DFT results

Within hybrid DFT (HSE06), tungsten substituting for silicon (W_Si) in zinc-blende Si0.5Ge0.5 (an ordered alloy, charge 0, spin 1, about Td symmetry, nucleus: W with 4 Ge at 2.48 to 2.49 Å, part of the defect and with the most spin) (remark: transition-metal guests' couplings missed their lab check; much of the isotropic part may be the PAW potential's error; the PAW potential made test molecules' isotropic parts too large; the orbital term is left out, and may be large; the isotropic part lacks core polarization; in a test radical the isotropic part was over 25% off the all-electron value) is found to have a ¹⁸³W A-tensor principal component with the smallest absolute value of -44.7 MHz, a ¹⁸³W hyperfine tensor principal value of intermediate magnitude of -44.7 MHz and a tungsten-183 hyperfine interaction tensor eigenvalue of greatest magnitude of -44.7 MHz.